DFT results

r2SCAN+rVV10 predicts that InBF4 (No. 62) has an E_ST (hole) of 1.84 eV and a depth of the in-gap state of the self-trapped hole of 3.89 eV. r2SCAN+rVV10 gives GaVSi7O18 (No. 1) an E_ST (hole) of 0.88 eV and a depth of the in-gap state of the self-trapped hole of 2.13 eV. r²SCAN predicts that NaAlO2 (Cc) has an E_ST (hole) of 1.13 eV and a depth of the in-gap state of the self-trapped hole of 2.38 eV. r²SCAN predicts that SnO2 (No. 62) has an E_ST (hole) of 0.56 eV and a depth of the in-gap state of the self-trapped hole of 1.64 eV.